DFT results

With B2GP-PLYP-D3(BJ)//ωB97X-D3(BJ), we obtain for the reaction FeOBr(g) + e⁻ → FeO⁺(g) + Br⁻(g) + e⁻ (remark: not checked against measurements) a thermochemical threshold E$_{th}$(0 K) of 8.77 eV. Calculations on the reaction N-H* + LaCp3 → N-La(C5H5)2* + CpH (LaCp3 = tris(cyclopentadienyl)lanthanum) on amorphous Si3N4 with 4.3 NH2 and 4.3 NH per nm² (1.16 nm² cell, gas at 10 Pa) with transition-state theory on r2SCAN+rVV10 (remark: not checked against measurements; its edge-sharing tetrahedra may be unusually reactive; one patch of a glass that a learned potential made; the slab has a lower form) yield an E$_a$,des of the gaseous product at 250 °C (Arrhenius) of 0.46 eV, a log10 of the prefactor of desorption of the gaseous product in s⁻¹ at 250 °C of 16.5 and a lg(k$_{des}$/s⁻¹) for gaseous product desorption, T = 250 °C of 12.1. Calculations on the gas-phase DEA reaction VO(OH)$_2$ + e⁻ → V(OH)$_2$⁻ + O with B2GP-PLYP-D3(BJ)//ωB97X-D3(BJ) (remark: not checked against measurements; a ground state's spin is unsure) yield a thermochemical threshold E$_{th}$(0 K) of 6.20 eV. Calculations on the reaction C3H9OSi* + H* → C3H10OSi at a full inhibitor layer of (dimethylamino)trimethylsilane (bound by SiMe3(NMe2) + H* → SiC3H9* + C2H7N; 2.7 per nm²) on amorphous Al2O3 with 7.2 OH per nm² (1.11 nm² cell) with transition-state theory on rev-vdW-DF2//r2SCAN+rVV10 (remark: r2SCAN+rVV10 missed its lab check on layers' densities and losses; one patch of a glass that a learned potential made; the slab has a lower form) yield a log₁₀ of the net reaction rate per surface site (s⁻¹) at 150 °C, side reactions ignored of 1.3, a log₁₀ of the net reaction rate per surface site (s⁻¹) at 250 °C, side reactions ignored of 4.7, a log₁₀ of the net reaction rate per surface site (s⁻¹) at 350 °C, side reactions ignored of 7.0 and a log₁₀ of the net reaction rate per surface site (s⁻¹) at 450 °C, side reactions ignored of 8.6. With PBEsol, we obtain for polar orthorhombic (Pca21) ZrO2 with N on 3.12% of the anion sites and H on 3.12% of the anion sites (supercell of Zr$_{32}$O$_{60}$N$_2$H$_2$, σ$_{ij}$ = 0 for all components) (remark: not checked against measurements) a cell parameter a of 5.250 Å, a b-axis lattice constant of 5.051 Å and a c-axis lattice constant of 5.085 Å. Calculations on N at the Σ9 (114)[1-10] symmetric tilt grain boundary in bcc Mo (interstitial, 2.37 solute atoms per nm²) with LAK + Landauer transport (remark: the same calculation in r2SCAN missed its lab check on pure metals' clean boundaries; may not be converged) yield a ΔRA relative to the clean boundary of 0.086 fΩ m², an AR of 1.04 fΩ m², a ⟨R⟩, average electron reflection probability of 55.3 % and a Landauer G/A of 0.5303 ×10¹⁵ S/m². Calculations on an unsaturated As bond with As, Ga and In back-bonds, one each, near the interface of Al$_2$O$_3$ on As-terminated In$_{0.5}$Ga$_{0.5}$As(001) (1.4 Å into the In0.5Ga0.5As from interface 2, the lower As-terminated (001) face of In0.5Ga0.5As against Al2O3, total charge 0, reaction: among the atoms of As• + H2O, a step that breaks O-H and forms As-H) with LC-ωPBE (remark: one path at one site in one model; a more direct path may be much lower; not checked against measurements) yield a reverse activation energy of 0.44 eV. Calculations on the gas-phase dissociative electron attachment e⁻ + HfH(NMe2)2 → Hf(NMe2)2⁻ + H with r2SCAN-D4//ωB97X-D3(BJ) (remark: not checked against measurements) yield a thermochemical threshold E$_{th}$(0 K) of 3.08 eV.